r2SCAN+rVV10 predicts that the reaction GeH4(g) → GeH3* + H* (dissociative adsorption; GeH3 goes to the In atom and H to the P atom) at the two atoms of one dimer (bare In and bare P) on clean InP(001)-2×4 with mixed dimers (2.77 nm² cell) (remark: charges from the smooth valence density) has a q_Bader(reacting In) at the TS of 0.44 e, a q_Bader(reacting P) at the TS of -0.76 e, a q_Bader(reacting Ge) at the TS of 0.82 e and a q_Bader(reacting H) at the TS of -0.09 e.